First-principles data

L21 GaMnRu2
functional: r²SCAN
volume: 13.2 Å³ per atom

N3RbTi2 [No. 164], gap: HSE06, wavelength: 589, thickness: 500
functional: an independent-particle absorption spectrum (r2SCAN, shifted to HSE06's gap)
calculated height of the onset of absorption above the band gap: 0.63 eV
spread of the onset of absorption between polarisations: 0.22 eV
absorption coefficient at 589 nm: 0.00 per μm
limiting solar efficiency of a film 500 nm thick: 9.7 %
refractive index at 589 nm: 3.40
birefringence at 589 nm: 0.862

NASICON-type O12P3Ti2Tl
functional: r2SCAN+rVV10
volume: 13.1 Å³ per atom

Tl2CdSnTe4 [I-42m]
functional: r2SCAN, of the electrons alone, at long wavelengths
birefringence: 0.161
refractive index: 3.426

Rb2LiAlH6 [P-3m1]
functional: r2SCAN+rVV10
density: 2.47 g/cm³
energy above competing phases: -22 meV/atom
cohesive energy: 2.48 eV/atom

LiLuPd2 [No. 123]
functional: r²SCAN
magnetic moment: 0.00 μB per atom

K2PdTe [No. 63]
functional: r2SCAN+rVV10
formation energy: -0.80 eV per atom

CdMgSr6 [No. 123]
functional: PBEsol with the coupling to phonons
Sommerfeld coefficient γ: 17.29 mJ/(mol K²)

Ba3Cl2O5Sc2 [No. 139]
functional: r²SCAN
magnetic moment: 0.00 μB per atom

La3Sn [Pm-3m]
functional: GGA-PBE
magnetic moment: 0.00 μB per atom

BMg2N3Zn [No. 47]
functional: r2SCAN+rVV10
formation energy: -0.68 eV per atom

Ca2AlVO6 [C2/m]
functional: HSE06
calculated least direct gap: 2.80 eV